compound  symmetry  system  theory  remark  result
Al5As3S3  Pmm2, no. 25  sulfur on the aluminum site, site at 0 0 0, multiplicity 1, Wyckoff letter a  r²SCAN with HSE06 band edges  -  unpaired electrons (charge +1) 0.00; unpaired electrons (charge 0) 1; unpaired electrons (charge -1) 0.00; unpaired electrons (charge -3) 0.00
Bi2La4O9  P1, no. 1  lead-for-bismuth substitution, site at 0.62 0.08 0.32, multiplicity 1, Wyckoff letter a  r²SCAN with HSE06 band edges  further charges may be stable  unpaired electrons (charge 0) 1; unpaired electrons (charge -1) 0.00